At the HISS level, monoclinic Ca2Au4SO7 in C2, No. 5 (far configuration) (remark: doubtful: it includes the strain energy of another functional's geometry) shows an interaction energy of the pair (negative for attraction) of 0.028 eV.
According to DFT-HSE06, triclinic Pd-Pt-Al compound Pd9PtAl4 in P1, No. 1 (far configuration) (remark: doubtful: it includes the strain energy of another functional's geometry) has an interaction energy of the pair (negative for attraction) of 0.190 eV.
At the DFT-PBEsol level, monoclinic ordered Hf1.75Ti0.25Ir in Cm, No. 8 (far configuration) (remark: doubtful: the cells may differ in a second way, such as a distortion that only some of them made, so their differences needn't come from the stated change) shows an interaction energy of the pair (negative for attraction) of -0.132 eV.
At the SevenNet-0 (machine-learned potential) level, Bi2Fe4SO8 in Pm (far pair) (remark: not the ground state) shows an interaction energy of the pair (negative for attraction) of -0.135 eV.
According to DFT-PBEsol, monoclinic In3Ga9Al12Ge2As22 in Cm, No. 8 (far configuration) (remark: doubtful: the reference from which the result counts may be unsound) has an interaction energy of the pair (negative for attraction) of -0.530 eV.
At the HISS level, monoclinic strontium hafnium silicide SrHf14Si9 in Cm, No. 8 (two dopants in close proximity) (remark: doubtful: it includes the strain energy of another functional's geometry) shows an interaction energy of the pair (negative for attraction) of -0.531 eV.
According to r2SCAN+rVV10, cubic Ti-Fe-Co compound Ti8FeCo7 in Fd-3m, No. 227 (far configuration) (remark: doubtful: it includes the strain energy of another functional's geometry) has an interaction energy of the pair (negative for attraction) of 0.021 eV.
According to r2SCAN+rVV10, rhombohedral Zr-Sc-Pt-Zn compound ZrSc7Pt4Zn2 in R-3m, No. 166 (far configuration) (remark: doubtful: it includes the strain energy of another functional's geometry) has an interaction energy of the pair (negative for attraction) of 0.003 eV.
At the SevenNet-l3i5 (machine-learned potential) level, a two-dimensional structure of Ta3Mo3S5NSe6 (intermediate pair configuration) (remark: doubtful: the cells may differ in a second way, such as a distortion that only some of them made, so their differences needn't come from the stated change) shows an interaction energy of the pair (negative for attraction) of -0.531 eV.
According to DFT-r2SCAN, MnRu7Si4 in Cm (middle pair) (remark: doubtful: it includes the strain energy of another functional's geometry) has an interaction energy of the pair (negative for attraction) of -0.137 eV.
At the DFT-PBEsol level, orthorhombic Nb-Mo-Rh compound Nb8MoRh7 in Fmmm, No. 69 (two dopants in close proximity) (remark: doubtful) shows an interaction energy of the pair (negative for attraction) of -0.182 eV.
At the DFT-PBEsol level, Sr3Ca15Bi2Te16 in C2/m (middle pair) shows an interaction energy of the pair (negative for attraction) of -0.179 eV.
At the EAM (force field) level, triclinic Cu-Pd-Ag compound CuPd7Ag10 in P1, No. 1 (far configuration) shows an interaction energy of the pair (negative for attraction) of -0.014 eV.
According to DFT-r2SCAN, orthorhombic Ti-Nb-Mo-Pb compound Ti4Nb4Mo7Pb in Cmmm, No. 65 (intermediate pair configuration) (remark: doubtful) has an interaction energy of the pair (negative for attraction) of 0.050 eV.
At the MACE-MPA-0 (machine-learned potential) level, tetragonal zinc iron selenide Zn25Fe2Se27 in I-4m2, No. 119 (intermediate pair configuration) (remark: doubtful: the cells may differ in a second way, such as a distortion that only some of them made, so their differences needn't come from the stated change) shows an interaction energy of the pair (negative for attraction) of 0.007 eV.
According to PET-OMAD-S (machine-learned potential), monoclinic Ti15Te10Br2 in Cm, No. 8 (two dopants in close proximity) has an interaction energy of the pair (negative for attraction) of -0.016 eV.